First-principles data

| Formula | Space group | Method | Remark | ω_max(Γ) [cm⁻¹] |
|---|---|---|---|---|
| CoDyIn5 | P4/mmm | DFT (r2SCAN) | without LO-TO splitting | 198 |
| MgSi2Sr | Pnma | DFT (r2SCAN) | without LO-TO splitting | 434 |
| LuO3Pr perovskite | - | DFT (r2SCAN) | without LO-TO splitting | 639 |
| K3AlF6 | Fm-3m | DFT (r2SCAN) | has imaginary modes; without LO-TO splitting | 597 |
| In2Se4Te | I4/m | r2SCAN+rVV10 | without LO-TO splitting | 244 |
| NiMnO2F2 | P2/c | r2SCAN+U | without LO-TO splitting | 719 |
| La4O7Pt | C2/m | DFT (r2SCAN) | has imaginary modes; without LO-TO splitting | 589 |
| As3Sr2Zn2 | C2/m | DFT (r2SCAN) | without LO-TO splitting | 241 |